With r²SCAN+U, we obtain for K4U3MoO12 (I4/mmm) an electron mass parallel to the c-axis of 46 m0.
With r²SCAN+rVV10, we obtain for C10H14Cl2N10O (P2/c, no. 13) an electron effective mass along a of 2.6 m0 and a b-axis electron effective mass of 6.3 m0.
With DFT (r2SCAN), we obtain for Tl3Sc3HfS8 (R-3m) an electron mass m* in the basal (ab) plane of 0.51 m0 and an electron mass parallel to the c-axis of 6.1 m0.
Calculations on Sr2PaScSb4 (P2/m, no. 10) with r²SCAN+rVV10 yield a me* (4° from [101]) of 0.33 m0, a b-axis electron effective mass of 0.41 m0 and a me* (6° from [10−1]) of 1.8 m0.
With r²SCAN+rVV10, we obtain for C7H5ClN4 (P-1, no. 2) an effective electron mass at 3° to the a direction of 3.0 m0 and an effective electron mass along a direction 6° from [010] of 7.8 m0.
Calculations on C6H6CdN8O4 (C2/c, no. 15) with r²SCAN+rVV10 yield an electron effective mass at 8° from the normal to the bc plane of 12 m0, a b-axis electron effective mass of 28 m0 and an effective electron mass at 8° to the c direction of 48 m0.
With DFT (r2SCAN), we obtain for NaAgTc2O8 (P-3m1, no. 164) an electron mass m* in the basal (ab) plane of 4.9 m0 and an electron mass parallel to the c-axis of 9.4 m0.
Calculations on Fr3PtH5 (P4/mbm, no. 127) with r²SCAN+rVV10 yield an electron mass m* in the basal (ab) plane of 0.83 m0 and an electron mass parallel to the c-axis of 0.63 m0.